Computed values

Formula, Symmetry, Method, Calculated bandgap [eV]
RbAuS₂O₈, P1̄, LDA, 1.91
TiSnPtS6, P3m1, r2SCAN, 0.45